Computed values

With r²SCAN+rVV10, we obtain for C20H44Li2N4 [#2] a Vzz(Li) of 0.51 ×10²¹ V/m², a Li quadrupolar asymmetry parameter ηQ of 0.51, an absolute value of the nuclear quadrupole coupling constant of lithium of 0.489 MHz and a highest Li NQR frequency of 0.255 MHz.
With r²SCAN+rVV10, we obtain for KZnPuSe3 [#63] a Vzz(K) of -0.26 ×10²¹ V/m², a K quadrupolar asymmetry parameter ηQ of 0.47, an absolute value of the nuclear quadrupole coupling constant of potassium of 0.374 MHz, a highest K NQR frequency of 0.194 MHz, a Vzz(Zn) of -3.97 ×10²¹ V/m² and a Zn quadrupolar asymmetry parameter ηQ of 0.29.
With r2SCAN meta-GGA, we obtain for Zr4CoAu [#123] a Vzz(Co) of -2.00 ×10²¹ V/m², a Co quadrupolar asymmetry parameter ηQ of 0.00, an absolute value of the nuclear quadrupole coupling constant of cobalt of 20.3 MHz and a highest Co NQR frequency of 4.34 MHz.
Calculations on AcCrO4 [#141] with r²SCAN+U yield a Vzz(Cr) of 5.66 ×10²¹ V/m², a Cr quadrupolar asymmetry parameter ηQ of 0.00, an absolute value of the nuclear quadrupole coupling constant of chromium of 20.5 MHz, a highest Cr NQR frequency of 10.3 MHz, a Vzz(Ac) of -4.45 ×10²¹ V/m² and an Ac quadrupolar asymmetry parameter ηQ of 0.00.
Calculations on baddeleyite-type hafnia with r2SCAN meta-GGA yield a Vzz(Hf) of 12.5 ×10²¹ V/m², a Hf quadrupolar asymmetry parameter ηQ of 0.12, an absolute value of the nuclear quadrupole coupling constant of hafnium of 1015 MHz and a highest Hf NQR frequency of 217 MHz.
With r2SCAN meta-GGA, we obtain for Eu2BN2Cl [#166] a Vzz(Cl) of 0.14 ×10²¹ V/m², a Cl quadrupolar asymmetry parameter ηQ of 0.00, an absolute value of the nuclear quadrupole coupling constant of chlorine of 0.269 MHz and a highest Cl NQR frequency of 0.134 MHz.
Calculations on HfPdCuAl [#187] with r2SCAN meta-GGA yield a Vzz(Pd) of -4.61 ×10²¹ V/m², a Pd quadrupolar asymmetry parameter ηQ of 0.00, an absolute value of the nuclear quadrupole coupling constant of palladium of 73.6 MHz, a highest Pd NQR frequency of 22.1 MHz, a Vzz(Cu) of 0.58 ×10²¹ V/m² and a Cu quadrupolar asymmetry parameter ηQ of 0.00.
With r2SCAN meta-GGA, we obtain for BaCaGe3 [#63] a Vzz(Ba) of -3.05 ×10²¹ V/m², a Ba quadrupolar asymmetry parameter ηQ of 0.02, an absolute value of the nuclear quadrupole coupling constant of barium of 17.4 MHz, a highest Ba NQR frequency of 8.70 MHz, a Vzz(Ca) of 0.15 ×10²¹ V/m² and a Ca quadrupolar asymmetry parameter ηQ of 0.20.